Simulation summary

stepped silicon (001)-(2×1) surface, rebonded SB edge structure, all other surface sites capped by H, reaction Cl* + H* → HCl(g) (recombinative desorption) at the two atoms of the upper terrace's last dimer (Si-Cl and Si-H), 4.73 nm² simulation cell
functional: r2SCAN+rVV10
remark: this method missed its lab check on barriers; a bare dimer is flat rather than buckled in some state
activation energy: 2.72 eV
reverse activation energy from the adsorbed products: 0.03 eV
overall barrier height, largest energy difference between any state and a later, higher one, counting desorption: 2.94 eV

methyl-functionalized amorphous SiO₂ (model of SiOCH) with 2.8 Si-CH₃/nm² and 1.4 OH/nm², reaction Co(CO)3(NO) → Co(CO)2(NO)* + CO, 1.45 nm² periodic slab model
functional: rev-vdW-DF2//r2SCAN+rVV10
remark: r2SCAN+rVV10 missed its lab check on barriers; one patch of a glass that a learned potential made; the slab may have a lower form
activation barrier from the adsorbed state: 1.44 eV
transition-state energy relative to the separated reactants: 1.03 eV